Simulation summary

Formula & Symmetry & Method & Remark & Top optical phonon [cm-1] \\
\hline
HfTa3C4 & Pm-3m, no. 221 & DFT (PBE) & without LO-TO splitting & 657 \\
Ta4Nb3C7 & R-3m, no. 166 & PET-MAD-S 1.6 (machine-learned potential) & without LO-TO splitting & 608 \\